| compound | space group | case | theory | remark | result |
|---|---|---|---|---|---|
| polar orthorhombic (Pca21) HfO₂ with N on 3.12% of the anion sites and compensating vacancies on 1.56% of the O sites | - | (001) film at -2% biaxial strain, Hf32O61N2 cell, uniform polarization reversal through the tetragonal structure | r2SCAN+rVV10 | not checked against measurements | polarization reversal barrier 72.3 meV per formula unit; E_reversed − E_initial (dopants fixed in place) 17.3 meV per formula unit; spontaneous polarization Ps (half the switched charge along c) 55.7 μC cm⁻² |
| first intermediate in the aqueous cleavage of the Si-O bond of SiF3-OTi(OH)3 (a cluster model of a silicate of Ti) by water | - | 3 further explicit waters, in pure water, associative path; at this point: adduct | ωB97M-V/SMD//B3LYP-D4 | - | Wiberg index of the scissile Si–O bond to the leaving group 0.69; IAO partial charge of the central Si 1.99 e; IAO partial charge of the leaving oxygen atom -0.83 e |
| Au | Fm-3m | Cd on Au's site | PBEsol on r2SCAN geometries | not checked against measurements | solution energy of Cd relative to bulk Cd -0.59 eV |
| Ge(111), with one F on each top Ge atom | - | etch step (*Ge)GeF3 + HCl(g) → *GeH + GeClF3(g) (HCl breaking the last Ge-Ge back bond; once the site has reacted with 2 F2), 1.25 nm² cell | RPBE//r2SCAN+rVV10 | not checked against measurements; a better way to the gas may need less; an adsorbed atom starts beneath the surface; other bonds change too | reaction energy of the product desorption step -0.23 eV |
| otherwise clean InSb(110) surface | - | reaction C2H5* → H* + C2H4(g) (β-hydride elimination; the group's β H atom goes to a surface Sb atom that is three or more bonds from its site) at two bonded surface atoms (In-C2H5 and bare Sb), 1.80 nm² cell | rev-vdW-DF2//r2SCAN+rVV10 | not checked against measurements | E_act, greatest rise from an energy minimum to a first-order saddle point 1.54 eV; Eb,rev referenced to the adsorbed products 0.17 eV; energetic span of the reaction path, desorption included (largest rise from any state to a later one) 1.54 eV |
| ordered Ga₀.₈₇₅Al₀.₁₂₅As | F-43m | Bi on the Ga site, an ordered alloy, on the 4a site with 4 As neighbours at a mean 2.46 Å | DD-RSH-CAM | - | Bi–As nearest-neighbour bond length for charge +2 2.66 Å; bismuth displacement from the lattice site in the +2 charge state 0.05 Å; Bi–As nearest-neighbour bond length for charge +1 2.71 Å; bismuth displacement from the lattice site in the +1 charge state 0.03 Å; Bi–As nearest-neighbour bond length for charge 0 2.76 Å; bismuth displacement from the lattice site in the 0 charge state 0.30 Å |
| wurtzite gallium mononitride | - | complex formed by Cd on the Ga site and Sn on the Ga site, charge 0 | r²SCAN | such values missed their lab check | initial-state ΔBE(N 1s) vs. defect-free crystal (single atom at r = 1.3 Å from defect center) -0.13 eV; initial-state ΔBE(N 1s) vs. defect-free crystal (single atom at r = 2.2 Å from defect center) 0.50 eV; ΔEB(N 1s) relative to the perfect crystal (initial state, mean of 2 atoms 2.7 Å from the defect centre) -0.59 eV; ΔEB(N 1s) relative to the perfect crystal (initial state, mean of 2 atoms 3.2 Å from the defect centre) 0.44 eV; initial-state ΔBE(N 1s) vs. defect-free crystal (single atom at r = 3.6 Å from defect center) -0.62 eV; initial-state ΔBE(N 1s) vs. defect-free crystal (single atom at r = 4.6 Å from defect center) 0.25 eV |
| an extra Co atom in amorphous TeO2 | - | charge +3, Fermi level at mid-gap, mean over cells' lowest sites | PBEsol on r2SCAN geometries | not checked against measurements; a learned potential made the glass | solution energy referenced to bulk Co 1.06 eV; solution energy (atomic Co reference) -4.76 eV |
| amorphous ternary oxide containing gallium and zinc in a mole ratio of 5 to 1 | - | Ga atom (bonded to 4 O; 3.98 Å from the defect) at an O vacancy (charge 0; the missing O was bonded to 3 Ga; nearest metals Ga at 1.5 Å, Ga at 1.6 Å, Ga at 2.1 Å, Ga at 3.6 Å and Ga at 3.7 Å) | r²SCAN | such values missed their lab check; a learned potential made the glass | nuclear quadrupole coupling constant C_Q of ⁷¹Ga -13.9 MHz; electric field gradient asymmetry parameter 0.84 |
| gaseous ZrCl3(OSiH3) | - | name: trichloro(siloxo)zirconium | G0W0@ωB97X-D3(BJ)//ωB97X-D3(BJ) | not checked against measurements | negative of the energy of occupied level 1 relative to vacuum, counted from the highest, degenerate levels grouped 11.8 eV; negative of the energy of occupied level 2 relative to vacuum, counted from the highest, degenerate levels grouped 11.9 eV; negative of the energy of occupied level 3 relative to vacuum, counted from the highest, degenerate levels grouped 12.4 eV; negative of the energy of occupied level 4 relative to vacuum, counted from the highest, degenerate levels grouped 12.8 eV; negative of the energy of occupied level 5 relative to vacuum, counted from the highest, degenerate levels grouped 13.3 eV; negative of the energy of occupied level 6 relative to vacuum, counted from the highest, degenerate levels grouped 14.5 eV |
| zinc-blende BP | F-43m | interstitial Mn | r2SCAN with HSE06 band edges | a lower state may be missing; less sure for a partly filled d or f shell; a charge may not be stable | trap level Et − Ev (+2/+1) 0.16 eV; trap depth Ec − Et (+2/+1) 1.80 eV |
| the gas-phase ligand exchange TiHBr3 + AlH3 → TiH2Br2 + AlH2Br | - | - | collision-limit rate theory on r2SCAN-D4//ωB97X-D3(BJ) | not checked against measurements; no saddle was found, and the real rate may be far lower; the pair may be trapped as a complex | log10 k∞ at 100 °C (upper limit, k∞ in cm³ molecule⁻¹ s⁻¹) -14.6; log10 k∞ at 200 °C (upper limit, k∞ in cm³ molecule⁻¹ s⁻¹) -13.1; log10 k∞ at 300 °C (upper limit, k∞ in cm³ molecule⁻¹ s⁻¹) -12.2; log10 k∞ at 400 °C (upper limit, k∞ in cm³ molecule⁻¹ s⁻¹) -11.5 |
| a-HfO₂ dosed with 10.0 HBr per nm², starting from the bare surface | - | recoil ejection of H3O from the surface, kick along the outward normal to the group H3O as a whole, which has no covalent bonds to the surface and whose O lies 1.36 Å below the highest atom, 1.19 nm² cell at 0 K, one trajectory after a recoil of 6.074 eV | r2SCAN molecular dynamics | a learned potential made the glass | outward normal displacement Δz of H₃O at 49.96 fs 3.54 Å; outward normal displacement Δz of H₃O at 58.13 fs 4.02 Å; outward normal displacement Δz of H₃O at 67.2 fs 4.53 Å; outward normal displacement Δz of H₃O at 76.55 fs 5.02 Å |
| monoclinic P21/c HfO₂ with 6.25% cation-site Er doping and 1.56% of O sites vacant for charge compensation | - | clamped to the polar phase's (001) plane at -2% biaxial strain, in its own lowest orientation, one quasi-random Hf30Er2O63 cell | LDA | not checked against measurements | energy above the polar Pca2_1 film -22.7 meV per formula unit |
| H interstitial at the coincidence-lattice interface between Al₃Sc(111) and N-terminated wurtzite AlN(000-1) | - | one solute atom per 1.16 nm², matched at 4:13 surface cells, rotated by 13.9°, AlN strained by 3.2% and 3.2% | RPBE | the same calculation in r2SCAN missed its lab check; an idealized interface, with no sites tried inside the AlN; on the faces it's nearly two separate defects; the conductor would break within itself first; the fracture surfaces are metastable | Rice-Wang change in work of separation per solute atom, solute on the Al₃Sc fracture surface (negative if embrittling) -0.39 eV |
| fourth transition state in the aqueous cleavage of the Si-O bond of Si(OSi(OH)3)F2-OSi(OH)3 (a cluster model of SiO2) by HF2⁻ | - | 3 further explicit waters, etchant at 1 mol/L, associative path; at this point: Si-O breaks | ωB97M-V/SMD//B3LYP-D4 | - | Wiberg index of the scissile Si–O bond to the leaving group 0.05; IAO partial charge of the central Si 2.04 e; IAO partial charge of the leaving oxygen atom -0.92 e |
| the reaction Al(dmap)Cl* → Al(dmap)* + Cl* on Al/Cu-terminated η2-CuAl(001) (axes b < c < a) | - | dmap: 1-dimethylamino-2-propoxide | r2SCAN+rVV10//rev-vdW-DF2 | this method puts whole depositions too far uphill | ΔE_rxn (species adsorbed separately) 0.14 eV |
| bulk AlSb (F-43m) in which C substitutes for 6.25% of the Sb (N_C = 1.1×10²¹ cm⁻³) | - | periodic array of neutral dopants, at the undoped r2SCAN+rVV10 lattice, site symmetry -43m | r²SCAN | not checked against measurements | ⟨dNN⟩ around C 2.048 Å; displacement Δr of C relative to the host lattice site 0.00 Å; average distance from the original host atom to its nearest neighbors before substitution 2.667 Å |
| B1 magnesium monoxide | - | complex formed by Ga on the Mg site and Na on the Mg site, charge -1, spin 1/2, about C2v symmetry, nucleus: Mg with 6 O at 2.07 to 2.14 Å, 4.15 Å from the atom with the most spin, mean of 2 alike | HSE06 | this charge is never the stable one; the isotropic part lacks core polarization | ²⁵Mg HFC principal component Aii (smallest in magnitude) -6.45 MHz; principal value of A(²⁵Mg) with the second-largest magnitude -6.45 MHz; ²⁵Mg principal hyperfine coupling constant of largest magnitude -7.39 MHz |
| bare anatase TiO2(101) | - | reaction ZrCl4 → ZrCl3* + Cl* (dissociative adsorption), 1.16 nm² cell | r2SCAN+rVV10 | this method missed its lab check on barriers; a higher saddle may lie on the way | energy barrier relative to the adsorbed reactants 0.99 eV; energy of the transition state with respect to the infinitely separated reactants -1.68 eV; reverse barrier 0.21 eV |
| In-Ga-Zn oxide (amorphous, 1:2:1 metal atomic ratio) | - | H atom (neighbours In at 1.70 Å (which has 5 O); nearest O at 2.17 and 2.64 Å) at interstitial H (charge -1; as H on metal; nearest metals In at 1.7 Å, Ga at 2.5 Å, Ga at 3.1 Å, Ga at 3.1 Å and In at 3.2 Å) | r²SCAN | such values missed their lab check, which had only other elements; a learned potential made the glass; usually not the lowest form at this charge | ²H NMR quadrupolar coupling parameter C_Q 0.066 MHz; electric field gradient asymmetry parameter 0.08 |
| Nb_Si in Ti₅Si₃(0001) (top surface layer, Si/Ti-terminated) | - | - | BEEF-vdW on rescaled rev-vdW-DF2 geometries | the same calculation in rev-vdW-DF2 missed its lab check on pure metals | substitution energy of Nb for Si relative to bulk Nb and bulk Si 2.73 eV; segregation energy ΔE_seg referenced to a like site 5.1 Å beneath the surface (negative values favour this site) -0.64 eV |
| OH-terminated amorphous InGaZnO₄ (6.9 OH/nm²) | - | reaction O-H* + O-SiH2I* → (O)2SiH2* + HI (later ligand exchange; following O-H* + SiH2I2 → O-SiH2I* + HI; the grafted Si is bonded to one O of the surface), 1.16 nm² cell | rev-vdW-DF2//r2SCAN+rVV10 | not checked against measurements; one patch of a glass that a learned potential made | reaction energy with products at infinite separation 0.34 eV; surface reaction energy excluding product desorption -0.04 eV; E_des (product) 0.38 eV |
| H interstitial near the Si(001) interface with HfSiO₄ | - | 0.6 Å into the Si from interface 1, the upper (001) face of Si against HfSiO4, bonded to 1 O at charge +1, bonded to 2 Hf at charge -1 | TASK | one site in one model; shallow levels aren't counted; its depth differs with its charge | preferred charge state for a Fermi level at the Si valence-band edge 1 e; defect charge state with the Fermi level at the Si conduction band edge -1 e |
| bare tetragonal SrTiO3(001), SrO-ended | - | ordered monolayer of the thiol C4H10S (R-SH → RS* + H*, R = butyl, H* on a surface anion), 4.95 molecules per nm², 3 per cell | r2SCAN+rVV10 on rev-vdW-DF2 geometries | this kind of calculation missed its lab check; such changes were mostly too negative; protons moved, so the layer isn't quite the equation's product | work function shift ΔΦ on coating (vacuum-level step, excluding band bending) 2.07 eV |
| interstitial O in amorphous In-Ga oxide (In:Ga = 1:5) | - | at a site where it rests at charge 0 as a peroxide ion, with O bonded to Ga at 2.00 Å, Ga at 2.09 Å, and O bonded to Ga at 1.87 Å, Ga at 1.99 Å | r²SCAN | a learned potential made the glass; not checked against measurements, and a related check on crystals missed; a single hole may be bound too weakly; one site in one model; includes a lasting rearrangement of the glass | effective electron correlation energy (U) -0.68 eV |
| non-crystalline As₂Se₃ | - | one CH4 molecule, at one cell's bottleneck, centred 2.2 Å from the nearest atom of the undisturbed glass, closest contact H to As 2.57 Å | transition-state theory on r2SCAN+rVV10 | not checked against measurements; a learned potential made the glass; one of the path's saddles is unconfirmed, so the barrier may be too low; a lower path may be missing; uncertain by an order of magnitude or more; a real film may be far more permeable | log₁₀[P/(mol m⁻¹ s⁻¹ Pa⁻¹)] (that cell, dilute gas, 25 °C) -34.9; log₁₀[P/(mol m⁻¹ s⁻¹ Pa⁻¹)] (that cell, dilute gas, 200 °C) -27.5; log₁₀[P/(mol m⁻¹ s⁻¹ Pa⁻¹)] (that cell, dilute gas, 400 °C) -23.6 |
| free-standing ZrO₂ slab (parent phase: polar orthorhombic Pca21, orientation: (101), cation layers: 8) | - | polar axis c, with 1 × (O replaced by NH) on each face per 37 Å² cell | HSE06 on r2SCAN+rVV10 geometries | not checked against measurements; the bare film is only metastable; it may have no barrier to the lower form; sensitive to the arrangement of H; only metastable | Δ(E_vac − E_VBM) relative to the bare film (bulk VBM, mean of the two faces) -0.63 eV |
| transition state of the gas-phase oxidative addition Rh(acac)(CO) + H2S → RhH(acac)(SH)(CO) | - | singlet path; acac: acetylacetonate | ωB97X-D3(BJ) | - | S-H distance (breaking bond) 1.84 Å; S–H Mayer BO (bond being broken) 0.32; interatomic distance R(Rh-S) of the incipient bond 2.30 Å; Mayer's bond order for the nascent rhodium-sulfur bond 0.90; interatomic distance R(Rh-H) of the incipient bond 1.55 Å; Mayer's bond order for the nascent rhodium-hydrogen bond 0.71 |
| In-Ga-Zn oxide (amorphous, 4:2:3 metal atomic ratio) | - | Ga atom (bonded to 4 O; 3.92 Å from the defect) at an O vacancy with one H 2.8 Å away (charge -1; as H on metal; the missing O was bonded to 3 In; the metals nearest to the vacant site are In at 1.9 Å, In at 2.0 Å, In at 2.5 Å, In at 3.1 Å and In at 3.2 Å) | LAK on r2SCAN geometries | such values missed their lab check; a learned potential made the glass; metals trap two of the electrons, and in HSE06 such forms are almost never as stable as charge +1 | nuclear quadrupole coupling constant C_Q of ⁷¹Ga 17.4 MHz |
| ZB gallium monoarsenide | - | complex formed by Mg on the Ga site and H at an interstitial site, charge 0, Cs symmetry | PBEsol at r2SCAN's lattice | the cell may be too small | defect bond length d_H-As from a single-k-point calculation in the 64-site supercell 1.567 Å; defect bond length d_Mg-H from a single-k-point calculation in the 64-site supercell 1.922 Å |
| non-crystalline Hf₂Si₂O₅N₂ | - | reaction Si-O + HCl → Si-Cl + H-O of one molecule with one Si-O bond, at one 1.61 Å bond picked for a low transition state, with the attacked Si bonded to 3 O and 1 N, and the leaving O to 2 Si at an angle of 176° to the bond | transition-state theory on r2SCAN+rVV10 | not checked against measurements; a learned potential made the glass; may be several orders of magnitude too high; the search is unsure in glasses with a metal; includes the molecule's move from another atom, where it may react more easily; the attacked bond doesn't fully break; a higher saddle may lie on the way; no tunnelling or back reaction | lg k at 25 °C (rate constant k in s⁻¹, reactant molecule already beside the bond) 0.3 |